Calculated properties

ordered Mg₀.₇₅Cd₀.₂₅Te [P4̄m2] by r²SCAN+rVV10 => volume 34 Å³/atom
KAuH3 [P4/mbm] by r2SCAN => electronic permittivity by r2SCAN 6.61
Mg₃B₂O₂ [R3̄m] by phonons alone in r²SCAN, at 300 K => mean free path of electrons at 300 K in r2SCAN 11.4 nm
Al₄GeO₈ [C2/m] by r2SCAN => formation energy -3.0 eV/atom
SrPt₃O₄ [Pm3̄n] by r2SCAN => calculated band gap 0.0 eV
CsCuPTeSe₂ [P2₁/c] by an optimally tuned hybrid (PBE-based, with a spin-orbit correction) => calculated excess of the least direct gap over the band gap, by the optimally tuned hybrid 0.22 eV
Ba₃Al₆Si₂O₁₆ [C2], temperature: 300 by HSE06 => lattice thermal conductivity along c at 300 K by the Boltzmann equation in HSE06 1.45 W/(m K)
LaY₂Al₉ [R3̄m] by r2SCAN => resistivity at 300 K of a square wire 8 nm wide in r2SCAN, with any correction for spin-orbit coupling 53.9 μΩ cm, Drude lifetime of the electrons at 300 K in r2SCAN, with any correction for spin-orbit coupling 11.8 fs, phonon-limited resistivity at 77 K by Ziman's formula in r2SCAN, with any correction for spin-orbit coupling 4.64 μΩ cm, plasma energy in r2SCAN, with any correction for spin-orbit coupling 3.52 eV, rise of the phonon-limited resistivity with temperature at 300 K in r2SCAN, with any correction for spin-orbit coupling 0.377 % per K, ratio of the highest to the lowest resistivity by direction in r2SCAN, with any correction for spin-orbit coupling 1.33